Calculated properties

formula & space group & case & functional & remark & result \\
\hline
lead zirconate titanate 50/50 (Pb$_{2}$ZrTiO$_{6}$) & Amm2, #38 & - & SevenNet-l3i5 (machine-learned potential) & - & lowest Γ-point phonon frequency excluding acoustic modes (imaginary reported as negative) 21.08 cm⁻¹ \\
lithium orthotellurate (Li$_{6}$TeO$_{6}$) & R$\bar{3}$, #148 & - & PBE & - & lowest Γ-point phonon frequency excluding acoustic modes (imaginary reported as negative) 173.4 cm⁻¹; average high-frequency dielectric constant 3.055; static refractive index n(0) averaged over directions 1.748; optical birefringence (extraordinary minus ordinary) 0.040 \\
Sr$_{2}$NaSiI & P4mm, #99 & +2% uniaxial strain along [001], other dimensions held & PET-OMat-S (machine-learned potential) & - & lowest Γ-point phonon frequency excluding acoustic modes (imaginary reported as negative) 42.58 cm⁻¹ \\
disilicon dinitride oxide (Si$_{2}$N$_{2}$O) & Cmc2$_{1}$, #36 & at 8 GPa & LDA & - & lowest Γ-point phonon frequency excluding acoustic modes (imaginary reported as negative) 210.4 cm⁻¹ \\
Ba2ZrSnO6 & P4/mmm & +3.6% biaxial strain in the (110) plane, other dimensions held & PBEsol & - & lowest Γ-point phonon frequency excluding acoustic modes (imaginary reported as negative) 64.60 cm⁻¹; average high-frequency dielectric constant 4.805; static refractive index n(0) averaged over directions 2.192 \\
In2GaP3 & I-4m2 & -2% biaxial strain in the (001) plane & SevenNet-0 (machine-learned potential) & - & lowest Γ-point phonon frequency excluding acoustic modes (imaginary reported as negative) 60.62 cm⁻¹ \\
alpha-germanium(II) telluride & - & -1.6% biaxial strain in the (0001) plane & PBEsol & - & lowest Γ-point phonon frequency excluding acoustic modes (imaginary reported as negative) 95.48 cm⁻¹ \\
Al$_{2}$Ga$_{2}$P$_{3}$As & Pm, #6 & +3.6% biaxial strain in the (100) plane, other dimensions held & PBEsol & - & lowest Γ-point phonon frequency excluding acoustic modes (imaginary reported as negative) 78.11 cm⁻¹ \\
Zr$_{2}$CaSrO$_{6}$ & Imm2, #44 & - & LDA & - & lowest Γ-point phonon frequency excluding acoustic modes (imaginary reported as negative) -42.98 cm⁻¹; average high-frequency dielectric constant 4.667; static refractive index n(0) averaged over directions 2.160 \\
wolframite nickel tungsten oxide & - & +1% uniaxial strain along [100] & r2SCAN & not the ground state & lowest Γ-point phonon frequency excluding acoustic modes (imaginary reported as negative) 95.72 cm⁻¹ \\
Sb$_{2}$Se$_{2}$Te & - & nanosheet & rev-vdW-DF2 & - & lowest Γ-point phonon frequency excluding acoustic modes (imaginary reported as negative) 46.63 cm⁻¹ \\
Ni$_{2}$PtMn & Pmm2, #25 & - & SevenNet-0 (machine-learned potential) & - & lowest Γ-point phonon frequency excluding acoustic modes (imaginary reported as negative) 30.48 cm⁻¹ \\